At the HSE06 level, the (11-1) surface of Na2CuF4 (P21/c) (ending in NaF over F, F, NaF and 2 Cu, from the bulk band edges) shows a valence band maximum below the vacuum level of 7.54 eV.

According to HSE06, hexagonal elpasolite Cs2NaCrF6(11-20) (terminated by 2 F over Cs2NaCrF2, from the bulk band edges) has a valence band maximum below the vacuum level of 7.57 eV.

At the r2SCAN level, the (110) surface of SrCa3IrO6 (C2) (ending in O over 2 Ca, O and Ca, from the bulk band edges) shows a valence band maximum below the vacuum level of 2.85 eV.

At the r2SCAN level, the (100) surface of Rb2BeF4 (Pnma) (ending in Rb over F, from the bulk band edges) shows a valence band maximum below the vacuum level of 6.77 eV.